First-principles data

We ran PBE+D3(BJ) on InGaSe2 (P3m1) and found that its lattice constant a is 3.896 Å and its lattice constant c is 16.28 Å. When monoclinic Cd₄SSeTe₂(010) surface (Cm) (t_film = 11.0 Å) is calculated with DFT-PBE, the electron affinity is 4.13 eV. We ran optB88-vdW on zinc-blende SiGe (F-43m) and found that its volume is 21.9 Å³ per atom. When a slab cut parallel to the (110) plane of BN (approximately 9 Å thick) is calculated with HSE06@PBE, the calculated band gap is 3.77 eV. We ran HSE03 on hexagonal SiC(112̄0) surface (P6̄m2) (t_film = 6.2 Å) and found that its electron affinity is 4.26 eV. Measurements on SiC (4H, P63mc) find an electron affinity of 3.8 eV (approximate value). We ran DFT-PBE on a Fe dopant on a Bi site (FeBi) (site 3 of 4) in trigonal Bi₂Te (P3̄m1) (1 in every 24 substituted) and found that its density of states within about 0.4 eV of the Fermi level is 0.535 states/eV per atom, its spin polarisation near the Fermi level is -6.21 %, its net spin moment of the cell is 2.235 μB and its largest spin moment on one atom is 2.583 μB. When monoclinic SnSiGe₈C₂ (Cm) is calculated with AM05, the energy of formation is 0.37 eV per atom. When NaBaInGa2P4 (P-42m) is calculated with DFT-PBE, the calculated band gap is 0.00 eV. We ran PET-MAD-S 1.6+D3(BJ) (machine-learned potential) on monoclinic HfTiBr₆Cl₂ (P2) and found that its shear modulus (Hill average) is 6.07 GPa, its Young's modulus (Hill average) is 15.73 GPa, its highest zone-centre vibration of the computed cell is 348.1 cm⁻¹ and its energy of mixing from HfTiCl8 and HfTiBr8 in the P2 structure is -0.725 meV/atom. When a P dopant on an O site (PO) (4-fold site) in hexagonal La₂O₃ (P3̄m1) (dopant: P, 11.1%) is calculated with DFT-PBE, the net spin moment of the cell is 1 μB and the largest spin moment on one atom is 0.435 μB. When a slab cut parallel to the (0001) plane of Te (approx. thickness 12 Å, Se instead of the outermost Te) is calculated with PW91 (remark: doubtful), the density of states within about 0.2 eV of the Fermi level is 0.086 states/eV per atom. We ran DFT-PBE on orthorhombic La₂PtAlSi₂(100) surface (Imm2) (t_film = 8.5 Å) and found that its work function is 3.44 eV. We ran PBE+D3(BJ) on a 2D sheet of 3R-MoS₂ (R3m) (3 monolayers) and found that its mean distance to the nearest neighbour is 2.400 Å, its height between the outermost atoms is 15.17 Å and its mean spacing of the layers is 6.016 Å. When the neutral Ge vacancy (VGe) (site 2 of 5) in tetragonal Ge₄Si (I4̄m2) (Si-rich case, periodic cell with 50 atoms) is calculated with DFT-r2SCAN, the defect formation energy is 3.57 eV. When a S dopant on a P site (SP) (site 4 of 5) in triclinic In₆P₅As (P1) (1 in every 10 substituted) is calculated with PET-MAD-S 1.6+D3(BJ) (machine-learned potential), the substitution energy is -0.56 eV. We ran PBE+D4 on trigonal SrAl₂Si₂(112̄0) surface (P3̄m1) (t_film = 6.3 Å) (remark: doubtful: it includes the strain energy of another functional's geometry) and found that its surface energy is 1.02 J/m². When 2H-SnS₂ (P3̄m1) is calculated with DFT (LDA), the energy of formation is -0.53 eV per atom. In the lab, SnS2 (P-3m1) shows a formation enthalpy of -36.7 kcal/mol (berndtite). When rhombohedral Sb(101̄1) surface (R3̄m) (t_film = 3.6 Å) is calculated with DFT-PBE, the electron affinity is 4.61 eV. We ran DFT-r2SCAN on monoclinic SnPbSi₄Ge₆(010) surface (Cm) (t_film = 18.3 Å) (remark: doubtful: it includes the strain energy of another functional's geometry) and found that its surface energy is 1.21 J/m². We ran DFT-PBE on a neutral B interstitial (Bᵢ) in trigonal HfTi₂N₃ (P3̄m1) (24-atom cell, chemical potentials of the pure elements) and found that its defect formation energy is 4.95 eV. When In3Ga3SbAs5 (Cm) is calculated with PET-MAD-S 1.6 (machine-learned potential), the volume is 26.6 Å³ per atom. When monoclinic TiW₃(100) surface (C2/m) (t_film = 13.4 Å) is calculated with DFT (LDA) (remark: doubtful: it includes the strain energy of another functional's geometry), the surface energy is 3.51 J/m². We ran DFT-PBE on Pt3Al (I4/mcm) and found that its density of states within about 0.2 eV of the Fermi level is 0.491 states/eV per atom. We ran MACE-MPA-0+D3(BJ) (machine-learned potential) on a Ti dopant on a Ga site (TiGa) in rhombohedral In₃GaO₆ (R3) (1 in every 4 substituted) and found that its substitution energy is -3.15 eV. We ran DFT-r2SCAN on the neutral Ti vacancy (VTi) in orthorhombic TiNbB₂ (Amm2) (28-atom cell, chemical potentials of the pure elements) and found that its defect formation energy is 5.14 eV. We ran DFT-PBE on a 2D sheet of PtSSe and found that its calculated band gap is 1.50 eV. When WC-type NbN(112̄0) surface (t_film = 5.8 Å) is calculated with DFT-r2SCAN, the work function is 4.09 eV. As measured, NbN (phase not stated) has a work function of 3.92 eV. When monoclinic CoCu(100) surface (C2/m) (t_film = 12.1 Å) is calculated with DFT-r2SCAN, the work function is 4.85 eV. When monoclinic MgCd₄ZnSe₅S (Pm) is calculated with MACE-MPA-0 (machine-learned potential), the volume is 27.9 Å³ per atom. When the (110) surface plane of tetrataenite (NiFe) (t_film = 8.7 Å) is calculated with WC, the net moment is 1.67 μB per atom. We ran DFT-PBEsol on trigonal SrCaCu₂Sb₂(112̄0) surface (P3̄m1) (t_film = 9.0 Å) and found that its ionization potential is 3.41 eV. When cubic Ga (Fm3̄m) is calculated with rSCAN, the density of states within about 0.4 eV of the Fermi level is 0.369 states/eV per atom.